Simulation summary

Calculations on an O atom (bonded to 1 In and 2 Ga; 1.72 Å from the defect) at an O vacancy (charge +2; the missing O was bonded to 2 In and 2 Ga; nearest metals Ga at 1.7 Å, Ga at 2.2 Å, In at 2.5 Å, In at 2.9 Å and Ga at 3.1 Å) in amorphous In-Ga-O with In:Ga = 1:5 with LAK on r2SCAN geometries (remark: such values missed their lab check; a learned potential made the glass; includes a lasting rearrangement of the glass) yield an electric quadrupole coupling constant C_Q of the O-17 nucleus of 4.22 MHz.

With LAK on r2SCAN geometries, we obtain for an O atom (bonded to 3 Ga; 2.69 Å from the defect) at an O vacancy (charge +2; the missing O was bonded to 1 In, 1 Ga and 1 Zn; nearest metals Ga at 2.4 Å, Zn at 2.6 Å, In at 2.6 Å, Ga at 2.8 Å and Ga at 2.9 Å) in a-In–Ga–Zn–O with cation ratio In:Ga:Zn = 1:4:1 (remark: such values missed their lab check; a learned potential made the glass) an electric quadrupole coupling constant C_Q of the O-17 nucleus of 6.49 MHz.

With LAK on r2SCAN geometries, we obtain for an O atom (bonded to 2 In and 1 Zn; 3.34 Å from the defect) at an O vacancy holding one H (charge +1; as H on metal; the missing O was bonded to 3 In and 1 Zn; nearest metals In at 2.1 Å, In at 2.2 Å, In at 2.5 Å, Zn at 2.7 Å and In at 3.6 Å) in amorphous In-Zn-O with In:Zn = 2:1 (remark: such values missed their lab check; a learned potential made the glass; includes a lasting rearrangement of the glass) an electric quadrupole coupling constant C_Q of the O-17 nucleus of 4.49 MHz.

Calculations on an O atom (bonded to 2 Ga and 1 Zn at 1.83 to 2.02 Å) in amorphous Ga-Zn-O with Ga:Zn = 2:1 (no defects, quench #4) with r2SCAN with semicore states (remark: such values missed their lab check; a learned potential made the glass) yield an electric quadrupole coupling constant C_Q of the O-17 nucleus of 5.24 MHz.